Simulation summary

Within DFT (r2SCAN), a Zn atom (neighbours O at 2.03, 2.05, 2.07, 2.29 and 2.31 Å; H at 1.69 Å; nearest metal Zn at 2.77 Å; 1.69 Å from the defect) at an O vacancy holding one H (charge -1; as H on metal; the missing O was bonded to 1 In, 2 Ga and 1 Zn; nearest metals Ga at 1.8 Å, In at 1.9 Å, Ga at 2.3 Å, Zn at 2.3 Å and Ga at 3.5 Å) in a-In–Ga–Zn–O with cation ratio In:Ga:Zn = 3:2:1 (remark: such values missed their lab check; a learned potential made the glass; metals trap two of the electrons, and in HSE06 such forms are almost never as stable as charge +1) is found to have an electric quadrupole interaction constant C_Q(⁶⁷Zn) of -7.8 MHz and a quadrupole asymmetry parameter η of 0.72. Within DFT (r2SCAN), a Zn atom (bonded to 5 O; 3.64 Å from the defect) at interstitial H (charge -1; as a hydroxyl; nearest metals Zn at 2.5 Å, Zn at 2.5 Å, Zn at 3.3 Å, Zn at 3.4 Å and Zn at 3.6 Å) in a-Ga-Zn-O (cation ratio Ga:Zn = 1:5) (remark: such values missed their lab check; a learned potential made the glass; it may ionize in a larger cell; metals trap two of the electrons, and in HSE06 such forms are almost never as stable as charge +1) is found to have an electric quadrupole interaction constant C_Q(⁶⁷Zn) of -29.8 MHz and a quadrupole asymmetry parameter η of 0.54.